tungsten disilicide (WSi2) (I4/mmm), Ge incorporated on the Si sublattice | LAK + defect scattering theory (remark: not checked against measurements; only the initial slope, as a whole at.% may add far less; may not be converged with the cell's size) | direction-averaged residual resistivity per atomic percent in the dilute limit: 0.138 μΩ cm per at.%